compound, system, method, remark, Zn 2p3/2 binding energy shift relative to the substrate peak [eV]
adsorbate-free wurtzite-type ZnO(101̄0), "surface Zn atom (bonded to 3 O, and to Cl of the adsorbate; level with the adsorbate-free surface's top heavy atom) beside reacted BCl3 (split into BCl2 (on O and Zn) and Cl (on Zn)), 0.75 nm⁻² coverage", PBEsol ΔSCF on r2SCAN+rVV10 geometries, "its lab check passed, but had no case like this; other products may be lower", 0.29